DFT results

Ru2WZrP2(101) slab [P21/m]; PET-MAD; adsorption energy of whole N2 by a learned potential, which relaxed the structures -1.24 eV